{"formula": "2L WSi2N4 (parallel, AbBcBbA BcCaCcB)", "case": "at -4% biaxial strain, sites lettered from the bottom, anions in capitals", "xc": "HSE06 on r2SCAN+rVV10 geometries", "remark": "not checked against measurements", "atom-averaged electrostatic potential of the upper layer minus that of the lower layer [mV]": 78.6}